## AgLa₂ (P4/mmm, #123)
MACE-MPA-0 (machine-learned potential) results
V/N: 31 Å³ per atom

## epsilon-Ag₃Sn (Pmmn, #59), -1% biaxial strain in the (001) plane
r2SCAN results
remark: without LO-TO splitting
top zone-centre optical mode: 159 cm-1

## SrCuO₂ (Cmcm, #63), -3% biaxial strain in the (010) plane
optPBE-vdW results
remark: doubtful: a missing or small moment may come from starting with too little spin, or none
density of states N(E) averaged over approximately E_F ± 0.2 eV: 0.189 states/eV per atom

## TiGe (P4/mmm, #123)
PBEsol+DMFT results
maximum PM-phase persistent d-shell moment: 0.104 Bohr magnetons
largest equal-time local magnetic moment of any d shell: 1.611 Bohr magnetons
quasiparticle mass enhancement factor m*/m_b: 1.170

## Ca₄La₄IrRu (I4/mmm, #139)
HSE06 results
remark: without LO-TO splitting
top zone-centre optical mode: 210 cm-1

## BaAlGaB₂O₇ (R3, #146), +2.4% uniaxial strain along [11-20]
PBEsol results
elastic strain energy: 2.976 meV atom⁻¹
stress along the uniaxial loading direction (positive for tension): 2.814 GPa

## zinc-blende cadmium selenide
DD-r²SCANH results
calculated VBM–CBM gap: 1.5 eV
measured: band gap = 1.77 eV (cubic, 0 K value)

## GeSnSTe (C2/m, #12)
SevenNet-l3i5 (machine-learned potential) results
incompressibility: 47 GPa